{"formula": "3C-silicon carbide", "case": "substitutional nickel on the silicon site (Ni_Si), net magnetization 1 μB (q = +1), 2 μB (q = 0)", "xc": "HSE06 + one-dimensional multiphonon theory", "remark": "from an extrapolated curve; other routes probably dominate; such values missed their lab check badly, and real capture can be far faster", "σn(T = 300 K) for direct multiphonon capture of an electron at a defect of charge +1 [cm²]": 5.1e-23, "σn(T = 150 K) for direct multiphonon capture of an electron at a defect of charge +1 [cm²]": 3.8e-23, "σn(T = 450 K) for direct multiphonon capture of an electron at a defect of charge +1 [cm²]": 1.4e-22, "direct multiphonon electron capture coefficient at 300 K for the defect in charge state +1 [cm³/s]": 1.1e-15, "Eσ for electron capture near 300 K, initial charge state q = +1 [eV]": 0.04}
{"formula": "monoclinic hafnia", "sg": "#14", "case": "vacant oxygen site (Va_O), at the O site with 3 Hf neighbors (average distance 2.08 Å), spin moment 1 μB in the +1 charge state and 0 μB in the 0 charge state, with the 0 charge state in a metastable structure", "xc": "DD-r2SCAN + one-dimensional multiphonon theory with HSE06 coupling", "remark": "other routes probably dominate; such values missed their lab check badly, and real capture can be far faster", "σn(T = 300 K) for direct multiphonon capture of an electron at a defect of charge +1 [cm²]": 1.8e-18}
{"formula": "alpha-Al2O3", "sg": "R-3c", "case": "interstitial Rh, net spin 0 μB at charge +3 and 1 μB at charge +2, in a metastable form at charge +3", "xc": "r2SCAN + one-dimensional multiphonon theory with HSE06 coupling", "remark": "from an extrapolated curve; other routes probably dominate; such values missed their lab check badly, and real capture can be far faster", "σn(T = 300 K) for direct multiphonon capture of an electron at a defect of charge +3 [cm²]": 6.4e-23}
{"formula": "A-type lanthana", "case": "vacant oxygen site (Va_O), at the O site with 4 La neighbors (average distance 2.39 Å), spin moment 1 μB in the -1 charge state and 2 μB in the -2 charge state, with the -1 charge state in a metastable structure", "xc": "r2SCAN + one-dimensional multiphonon theory with HSE06 coupling", "remark": "one charge is never the lowest (negative U); the spin is unsure; a real capture probably passes through an excited state; such values missed their lab check badly, and real capture can be far faster", "σn(T = 300 K) for direct multiphonon capture of an electron at a defect of charge -1 [cm²]": 1e-16}